| crystal | symmetry | case | theory | remark | result |
|---|---|---|---|---|---|
| bare RuAl(110) | - | Cl atom (in ClSi; bonded to Si) of reacted Si2Cl6 (split into Cl3Si2 (on Ru) and 3 × Cl (on Al and Ru)), coverage 1.00 per nm² | PBEsol ΔSCF on r2SCAN+rVV10 geometries | its lab check passed, but had no case like this; other products may be lower | chlorine 2p3/2 electron binding energy below the Fermi level after calibration against a single experimental peak 199.42 eV |
| wurtzite Al0.67Sc0.33N with Ca on 8.33% of the cation sites and Hf on 8.33% of the cation sites | - | stress-free, one quasi-random Al24Sc16Hf4Ca4N48 cell, single domain | r2SCAN+rVV10 | this method missed its lab check; functionals disagree widely | d33,f piezo coefficient of a clamped thin film (c-axis direction) 21.60 pm/V |
| neutral Te atom interacting with a second neutral Te atom in vacuum | - | lowest electronic state found, spin-unrestricted | scalar-relativistic r2SCAN | - | ⟨S^2⟩ at 1.4 Å separation 2.01; ⟨S^2⟩ at 1.5 Å separation 2.01; ⟨S^2⟩ at 1.6 Å separation 2.01; ⟨S^2⟩ at 1.8 Å separation 2.01; ⟨S^2⟩ at 2 Å separation 2.01; ⟨S^2⟩ at 2.2 Å separation 2.01 |
| the 180° domain wall on (10-10) in wurtzite Al0.583In0.417N | - | the zigzag inversion boundary IDB*, one random arrangement of 216 sites | PBEsol on r2SCAN+rVV10 geometries | not checked against measurements | domain wall energy density 243 mJ/m² |
| amorphous InGaZnO4 (cooled at 3 K/ps) | - | O atom (neighbours Ga at 1.82 Å (which has 4 O), Zn at 1.98 Å (5 O), Zn at 2.03 Å (4 O), In at 2.24 Å (6 O); 2.3 Å from the defect) at an O vacancy (charge +2; the missing O was bonded to 2 Ga and 2 Zn; nearest metals Ga at 2.1 Å, Zn at 2.2 Å, Zn at 2.3 Å, Ga at 2.3 Å and In at 3.4 Å) | HSE06 on r2SCAN geometries | such values missed their lab check; a learned potential made the glass; the sign means little, as η is near 1 | ¹⁷O NMR quadrupolar coupling parameter C_Q -2.70 MHz; electric field gradient asymmetry parameter 0.92 |
| diamond cubic Si | Fd-3m | In on Si's site next to Sn on Si's site, charge 0, spin 1/2, about C3v symmetry, nucleus: Si with 4 Si at 2.35 to 2.36 Å, 3.76 Å from the atom with the most spin, mean of 3 alike | PBEsol on HSE06 geometries | - | spin-up minus spin-down electron count in the atom's Voronoi cell 0.027 electrons |
| sapphire (alumina) | - | point defect Pd(Al), net spin 1 μB at charge -2 and 0 μB at charge -3 | DFT-r2SCAN | - | mass-weighted atomic displacement between the relaxed -2 and -3 charge states 6.26 amu^½ Å; largest atom displacement on changing charge state, -2/-3 0.58 angstrom |
| B-alloyed AlN in the layered hexagonal phase (layers held flat, 25% B on cation sites, ordered in full columns along c) | - | stress-free, Al36B12N48 cell | DFT-r2SCAN | the same calculation in HSE06 missed its lab check | theoretical Eg (counting any defect levels) 3.79 eV |
| e + SnF₂(OH) → OH + SnF₂+ + 2e (dissociative ionization, gas phase) | - | - | r2SCAN-D4//ωB97X-D3(BJ) | not checked against measurements | thermodynamic threshold (T = 0 K) 12.60 eV |
| 1H-CaAlSi | P6̄m2, No. 187 | r2SCAN structure | r2SCAN + Boltzmann transport with a constant mean free path | not checked against measurements | [ρ(B) − ρ(0)]/ρ(0) (orbital, B ⊥ J, mean of three axes, Bλ = 100 T nm) 0.42 %; [ρ(B) − ρ(0)]/ρ(0) (orbital, B ⊥ J, mean of three axes, Bλ = 1000 T nm) 18 %; longitudinal orbital magnetoresistance Δρ/ρ at Bℓ = 100 T nm, averaged over three axes 0.23 %; longitudinal orbital magnetoresistance Δρ/ρ at Bℓ = 1000 T nm, averaged over three axes 12 % |
| monoclinic HfO2 | P21/c | Si on Hf's site next to a vacancy of O, charge -2, on the O site with 3 Hf at 2.04 to 2.14 Å | DFT-r2SCAN | such values missed their lab check | initial-state ΔEB(O 1s) w.r.t. perfect crystal (one atom at r = 3.0 Å from defect center, higher-valued of 2 site types at this r) -0.17 eV; initial-state O 1s BE shift vs. pristine bulk (one atom at 3.1 Å from the defect center, lower-valued of 2 distinct environments there) -0.22 eV; initial-state ΔEB(O 1s) w.r.t. perfect crystal (one atom at r = 3.1 Å from defect center, higher-valued of 2 site types at this r) -0.08 eV; O 1s binding-energy shift from the defect-free crystal in the initial-state approximation (average of 2 atoms 3.6 Å from the defect center) -0.99 eV; initial-state O 1s BE shift vs. pristine bulk (one atom, 3.7 Å from defect center) -0.28 eV; initial-state O 1s BE shift vs. pristine bulk (one atom, 5.2 Å from defect center) -0.66 eV |
| NH₂/OH/NH-terminated amorphous Si₂N₂O (1.7, 3.4 and 3.4 groups/nm², respectively) | - | reaction O-H* + SiH3Me → O-SiH2Me* + H2 (SiH3Me = methylsilane), 1.18 nm² cell, gas at 10 Pa | transition-state theory on ωB97M-V//r2SCAN+rVV10 | r2SCAN+rVV10 missed its lab check on sticking probabilities; its edge-sharing tetrahedra may be unusually reactive; one patch of a glass that a learned potential made; the slab has a lower form | log10 of the net turnover frequency in s⁻¹ at 150 °C, neglecting competing reactions -11.8; log10 of the net turnover frequency in s⁻¹ at 250 °C, neglecting competing reactions -9.5; log10 of the net turnover frequency in s⁻¹ at 350 °C, neglecting competing reactions -7.8; log10 of the net turnover frequency in s⁻¹ at 450 °C, neglecting competing reactions -6.6 |
| gas-phase negative ion formation via e⁻ + TeF₅ → TeF₄ + F⁻ | - | - | PBE0-D3(BJ)//ωB97X-D3(BJ) | not checked against measurements | thermodynamic threshold (T = 0 K) -1.51 eV |
| abstraction reaction Zn(CH₃)₂ + OH → Zn(CH₂)(CH₃) + H₂O in the gas phase | - | - | PBE0-D3(BJ)//ωB97X-D3(BJ) | the same calculation in ωB97M-V missed its lab check on activation energies | H(TS) − H(separated reactants) at 298 K on the doublet (S = 1/2) surface -26.9 kJ mol⁻¹ |
| clean Mo(110) surface | - | reaction SiH2(NEt2)2 → SiH(NEt2)2* + H* (SiH2(NEt2)2 = bis(diethylamino)silane) at a full inhibitor layer of aniline (bound by aniline → C6H6N* + ½ H2; 2.6 per nm²), 1.54 nm² cell, gas at 10 Pa | transition-state theory on r2SCAN+rVV10 | not checked against measurements; with estimated vibrations | log10 A (s⁻¹), reaction from the adsorbed state, 250 °C 11.7; common logarithm of the forward reaction rate coefficient (per second, from the adsorbed state) at 250 °C -4.7 |
| alpha-quartz SiO2 | P3221 | P on O's site, net spin 1 μB at charge +2 and 2 μB at charge +1, in a metastable form at charge +1 | DFT-HSE06 | it has rearranged away from the named sites; the carrier changes its orbital on the way; one vibration describes it poorly; such barriers missed their lab check, and real ones can be far lower | electron capture barrier Eb (classical, CCD, initial charge state q = +2) 1.37 eV; Marcus activation energy for electron capture by the defect in charge state +2 0.89 eV |
| diamond-cubic germanium | Fd3̄m, No. 227 | point defect O(Ge), net spin 1 μB at charge -1 and 0 μB at charge -2 | DD-r2SCAN | it has rearranged away from the named sites | mass-weighted atomic displacement between the relaxed -1 and -2 charge states 2.56 amu^½ Å; largest atom displacement on changing charge state, -1/-2 0.14 angstrom |
| an isolated pair of neutral Al and La atoms | - | lowest electronic state found, classical scattering by the repulsive part of the potential, by centre-of-mass energy | scalar-relativistic LDA | not checked against measurements | transport cross section at 100 eV 4.43 Å²; transport cross section at 300 eV 2.46 Å²; transport cross section at 1000 eV 1.22 Å²; transport cross section at 3000 eV 0.579 Å² |
| surface reaction CCHCH₂O_ads → CCHCHO_ads + H_ads on single-crystal Co(0001) | - | - | harmonic transition-state theory on optB88-vdW//rev-vdW-DF2 | the same calculation in rev-vdW-DF2 missed its lab check on barriers | log10(kf/s⁻¹) at 200 °C 5.9; log10(kf/s⁻¹) at 300 °C 7.2; log10(kf/s⁻¹) at 400 °C 8.1; log10 of the reverse rate constant in s⁻¹ at 300 °C, per site at unit coverages 3.6 |
| O vacancy with one H inside, in amorphous InZnO (cation ratio In:Zn = 2:1) | - | - | DFT-r2SCAN | a learned potential made the glass; not checked against measurements; the RPA puts such levels lower in energy; leaves out sites that trap nothing; some of its traps are shallow in r2SCAN, and may ionise in a larger cell | transition energy E(+1/-1), standard deviation over sites 0.34 eV; standard deviation of the (+1/-1) charge transition level over sites, after any downhill hop in each charge state 0.33 eV |
| O vacancy with 2 Al in place of Zr and Hf beside it near the interface of orthorhombic Hf0.5Zr0.5O2(100) on amorphous SiO2 | - | 0.7 Å into the orthorhombic Hf0.5Zr0.5O2 from interface 1 | TASK | one site in one model; a metastable level in HSE06; includes a wider rearrangement of the stack; the same calculation in HSE06 missed its lab check | E(-1/-2) − Ev, orthorhombic Hf₀.₅Zr₀.₅O₂ 4.63 eV |
| Mg-doped polar orthorhombic HfO₂ (Pca2₁) with Mg on 6.25% of cation sites and charge-compensating vacancies on 3.12% of O sites | - | (111) film at 0% biaxial strain, one quasi-random Hf30Mg2O62 cell | r2SCAN+rVV10 | - | V per cation 33.08 Å^3; avg. polar displacement of anions vs. ideal fluorite lattice sites 0.250 angstrom; σin-plane, mean (+ tensile, − compressive) 0.1 GPa |
| the reaction AlH(CH3)F* → AlH(CH3)* + F* on Al/Ir-terminated IrAl(110) | - | - | r2SCAN+rVV10//rev-vdW-DF2 | this method puts whole depositions too far uphill; a bond is so stretched that an adsorbate may be little more than its pieces | reaction energy at infinite separation of the adsorbed species 1.08 eV |
| gaseous ScCl2(NiPr2) | - | - | PBE0-D3(BJ) | - | Sc-Cl bond distance, center to ligand 2.321 angstrom; Sc-N bond distance, center to ligand 1.945 angstrom; q_IAO of the central Sc 1.29 e; q(Sc) of the central atom from Bader analysis 1.98 e |
| aqueous [RuOF4(HF)] | - | distorted octahedral, triplet | B3LYP-D4/C-PCM with no outer waters | - | highest ν_harm 3782 cm⁻¹ |
| cubic cobalt disilicide (CoSi₂) | Fm3̄m, No. 225 | point defect Cu(Si) | DFT-r2SCAN | not checked against measurements | E_f − E_f,min for Cu sites, Co-rich limit bounded by zero native defect formation energy 0.89 eV; E_f − E_f,min for Cu sites, Si-rich limit bounded by zero native defect formation energy 2.30 eV; formation energy relative to the most stable Cu site, at the midpoint of the chemical potential range 1.60 eV |
| In-Ga-Zn oxide (amorphous, 3:1:2 metal atomic ratio) | - | In atom (bonded to 6 O at 2.07 to 2.40 Å), defect-free, quenched sample 6 | HSE06 on r2SCAN geometries | such values missed their lab check, which had only other elements; a learned potential made the glass | indium-115 quadrupolar coupling C_Q 308 MHz |
| clean Ru(0001) surface | - | reaction [C4H10O3P]H* + HfCl4 → [C4H10O3P]HfCl3* + HCl at a full inhibitor layer of butylphosphonic acid (bound by BuPO3H2 → PC4H10O3* + ½ H2; 5.7 per nm²), less one molecule per cell,, 1.57 nm² cell | rev-vdW-DF2//r2SCAN+rVV10 | not checked against measurements; the reference layer relaxed to a lower form | reaction energy before product desorption, relative to the separated reactants -1.53 eV; ΔEr for non-interacting reactants going to non-interacting products -1.15 eV |
| gas-phase ion-pair formation e⁻ + Li(allyl) → Li⁺ + allyl⁻ + e⁻ | - | - | PBE0-D3(BJ)//ωB97X-D3(BJ) | not checked against measurements | thermodynamic threshold (T = 0 K) 7.18 eV |
| [GeCl₃(OH)₃]²⁻ dianion in the aqueous phase | - | octahedral, singlet | ωB97M-V/SMD//B3LYP-D4 with no outer waters | - | intrinsic atomic orbital (IAO) charge of the Ge atom 1.36 e; IAO charge per coordinated Cl (avg.) -0.57 e; mean partial charge per coordinated hydroxide in the intrinsic atomic orbital basis -0.55 e; q_IAO(most positive H) 0.380 e |
| clean Cu(100) surface | - | reaction HfCl4 → HfCl3* + Cl*, 1.01 nm² cell | r2SCAN+rVV10 | - | Bader charge of the reacting Cu atom at the transition state -0.01 e; Bader charge of the reacting Hf atom at the transition state 2.12 e; Bader charge of the reacting Cl atom at the transition state -0.59 e |
| Cu(C₂H₄) adspecies on the Al termination of CuAl₂(001) (theta phase) | - | - | rev-vdW-DF2 | some starts fell apart, so it may be short-lived | shortest adsorbate-surface Cu-Cu bond length 2.35 angstrom; shortest Cu–Al bond length between adsorbate and surface 2.54 angstrom; Cu–C bond length in the adsorbate 2.08 angstrom; C–H bond length in the adsorbate 1.09 angstrom; intra-adsorbate C–C bond length 1.40 angstrom |